{"compound": "LaScO3 (lanthanum scandium oxide)", "space_group": "P21/m", "method": "MACE-MPA-0 (machine-learned potential)", "formation energy from the elements [eV/atom]": -3.6}
{"compound": "WSeS", "system": "freestanding sheet", "method": "r²SCAN", "remark": "doubtful: it includes the strain energy of another functional's geometry", "formation energy from the elements [eV/atom]": -0.7}
{"compound": "Y4Bi2NbSbO14", "space_group": "C2/m", "method": "SevenNet-l3i5+D3(BJ) (machine-learned potential)", "formation energy from the elements [eV/atom]": -2.6}
{"compound": "Ta-W-Co compound TaWCo6", "space_group": "P-6m2", "method": "SevenNet-l3i5 (machine-learned potential)", "formation energy from the elements [eV/atom]": -0.2}
{"compound": "NaLi2Rh3O6 (sodium lithium rhodium oxide)", "space_group": "C2/m", "method": "r²SCAN", "formation energy from the elements [eV/atom]": -1.4}
{"compound": "PbSnI6 (lead tin iodide)", "space_group": "R3", "system": "freestanding sheet, 1-layer-thick film", "method": "MACE-MPA-0+D3(BJ) (machine-learned potential)", "formation energy from the elements [eV/atom]": -0.7}
{"compound": "Sb4Se2STe3", "space_group": "Cm", "method": "PET-OMat-S (machine-learned potential)", "formation energy from the elements [eV/atom]": 0.0}
{"compound": "Bi3Sb3Se4Te5", "space_group": "Cm", "method": "optB88-vdW", "remark": "doubtful: it includes the strain energy of another functional's geometry", "formation energy from the elements [eV/atom]": -0.2}